Q: What does PET-OMat-S (machine-learned potential) give for V6WO12 in R-3?
A: The bulk modulus is 181 GPa.

Q: What does DFT (PBEsol) give for PbGe4C in I-4m2, tetragonal (under an applied pressure of 3 GPa) (remark: without LO-TO splitting)?
A: The highest zone-center phonon frequency is 462 cm-1.

Q: What does BEEF-vdW give for RhTiSc in P4/nmm, tetragonal?
A: The volume is 18 Å³/atom.

Q: What does MS0 give for La3Ga2 in I4/mmm (on the lattice of La3Cd2)?
A: The calculated band gap is 0.0 eV.

Task: estimate the hybrid DFT (HSE06) result for Cu2TaMg in Pmmm, orthorhombic.
Answer: bulk modulus 111 GPa

Q: What does rigid-ion Morse (force field) give for NiAs-type baria in P63/mmc, hexagonal?
A: The volume is 21 Å³/atom.

Q: What does DFT (PBEsol) give for Ti4ScHf3Sb4 in I4mm, tetragonal (remark: without LO-TO splitting)?
A: The highest zone-center phonon frequency is 315 cm-1.

Q: What does hybrid DFT (HSE06) give for LaGeNO2 in Imma, orthorhombic?
A: The calculated smallest direct gap is 2.242 eV and the hole mass (harmonic mean over directions) is 0.804 m_e.

Task: estimate the DFT (PBEsol) result for Pd5SiP in P4/mmm.
Answer: density of states within about 0.2 eV of the Fermi level 0.439 states/eV per atom, shear modulus (Hill average) 57.72 GPa, Young's modulus (Hill average) 158.1 GPa, elastic constant C11 261.0 GPa, elastic constant C12 195.6 GPa and elastic constant C13 156.0 GPa

Q: What does hybrid DFT (HSE06) give for Hg3Pt2Sr in P6/mmm, hexagonal (same cell size and shape as SrPt2Zn3)?
A: The lowest optical phonon at the zone centre (negative if imaginary) is -40.56 cm⁻¹.

Q: What does DFT-LDA give for GaB2P3 in P3m1, trigonal (ε_biax = +1.6% in the (0001) plane, all other strains zero)?
A: The energy relative to the unstrained cell is 6.458 meV/atom and the mean in-plane stress, positive in tension is 4.606 GPa.

Q: What does rVV10 give for Al3GaN3As in Cm, monoclinic (under an applied pressure of 2 GPa)?
A: The density of states within about 0.2 eV of the Fermi level is 0.083 states/eV per atom.